## Pr2ZrSe5 (space group No. 62)
HSE06 results
remark: 4f levels left out
calculated bandgap: 1.38 eV

## TlCr(PO4)2 (space group No. 148)
r2SCAN+U results
absolute local spin moment on Tl including SOC: 0.20 μB
absolute local spin moment on Cr including SOC: 1.71 μB
net spin moment with SOC: 1.00 μB per formula unit

## Hg3AsS4Br (space group No. 186)
r2SCAN results
conduction-band density-of-states effective mass: 0.68 m0
effective DOS Nc (T = 300 K): 1.4e+19 cm^-3
energy separation between the two lowest conduction bands: 0.45 eV
hole effective mass mp*: 1.9 m0
DOS effective mass m*_DOS (holes): 7.0 m0
Nv at 300 K: 4.6e+20 cm^-3

## Ba3TiMoO8 (space group R3m)
r2SCAN shifted to the HSE06 gap results
direct absorption onset at α = 1 μm⁻¹: 4.22 eV
calculated absorption onset energy minus bandgap: 0.06 eV
direct absorption onset at α = 10 μm⁻¹: 5.76 eV
α_dir(589 nm): 0.00 per μm
theoretical maximum power conversion efficiency of a 0.5 μm thick solar cell from direct absorption: 0.0 %

## Ca3OTe2 (space group C2/c)
HSE06 results
calculated bandgap: 3.20 eV

## Ta2VSe2S4 (space group No. 8)
r2SCAN+rVV10 results
abs(CQ) for V: 4.58 MHz
highest ν_NQR(V): 0.982 MHz
electric field gradient Vzz at Se: -8.89 ×10²¹ V/m²
EFG asymmetry parameter η at the Se site: 0.94

## Fr2KMo3F12 (space group No. 166)
r2SCAN+U results
electric field gradient Vzz at Mo: -11.2 ×10²¹ V/m²
EFG asymmetry parameter η at the Mo site: 0.26
abs(CQ) for Mo: 5.98 MHz
highest ν_NQR(Mo): 1.77 MHz

## La6MgGa2 (space group Immm)
r2SCAN results
5d-projected local density of states at the Fermi level per eV per lanthanum atom: 1.07
4f-projected local density of states at the Fermi level per eV per lanthanum atom: 0.10
4s-projected local density of states at the Fermi level per eV per gallium atom: 0.029
4p-projected local density of states at the Fermi level per eV per gallium atom: 0.64

## WMoTeSe3 (space group No. 156)
r2SCAN + spin-orbit coupling results
VB spin splitting: 61 meV
VB spin-splitting coefficient α: 0.80 eV Å
conduction band spin-splitting energy: 20 meV

## Cu2HfTe2Se (space group No. 12)
r2SCAN + spin-orbit coupling results
VB spin splitting: 0.00 meV
VB spin-splitting coefficient α: 0.00 eV Å
conduction band spin-splitting energy: 0.00 meV
spin-splitting coefficient αCB: 0.00 eV Å

## Mg3Al2N4 (space group No. 15)
r2SCAN shifted to the HSE06 gap results
refractive index nb at 589 nm: 2.07
index of refraction at 589 nm for light polarized 3° from the c-axis: 2.12
refractive index at 589 nm for light polarized almost perpendicular to the bc plane: 2.13

## RuBrCl5 (space group C2/c)
r2SCAN+rVV10 results
AFM ordering temperature (TN): 24 K
TMF: 35 K
Curie–Weiss temperature: -24 K
width of the magnon spectrum: 11 meV
maximum magnon velocity v_max: 5.1 km s⁻¹
lowest magnon propagation speed: 3.1 km s⁻¹

## ScNb6Sn6 (space group P6/mmm)
r2SCAN results
density of electronic states at εF: 0.20 per eV per atom

## Ba3YbRuIrO9 (space group No. 186)
r2SCAN results
E_hull: 0.0 meV/atom
cohesive energy (E_coh): 5.53 eV/atom
ρ: 7.89 g cm⁻³
formation energy E_f calculated with spin–orbit coupling (SOC): -2.401 eV/atom

## Ba2Zn4Ga (space group No. 11)
r2SCAN results
⟨V_Bader⟩(Ba): 29.7 Å3
⟨V_Bader⟩(Zn): 22.4 Å3
⟨V_Bader⟩(Ga): 30.0 Å3

## FrHF2 (space group No. 140)
r2SCAN results
electron effective mass: 0.43 m0